DFT results

Calculations on CsVN₂ (space group Fd3̄m) with r²SCAN yield a bulk modulus of 116 GPa.

With r2SCAN+U, we obtain for a (112̄0)-oriented Ni₂Mo₃O₈ surface (space group P6₃mc) an ionization energy of 5.83 eV.

Calculations on Y₆VO₁₂ (space group R3̄) with r²SCAN yield an energy of formation of -3.49 eV/atom.

Calculations on LiNbO3-type lithium tantalate with r²SCAN yield a bulk modulus of 134 GPa. In experiments on it, the bulk modulus is 126.36 GPa (trigonal, 298 K, Hill average of measured adiabatic single-crystal elastic constants).